First-principles data

| Formula | Symmetry | Method | Remark | Energy of mixing from TiRh2Co and TiRh2Fe in the P4/mmm structure [meV/atom] | Poisson's ratio (Hill average) | Longitudinal speed of sound in a polycrystal [km/s] | Transverse speed of sound in a polycrystal [km/s] | Elastic Debye temperature [K] |
|---|---|---|---|---|---|---|---|---|
| Ti3Rh6FeCo2 | C2/m | PBEsol | not the ground state | -1.707 | 0.283 | 6.326 | 3.482 | 491.6 |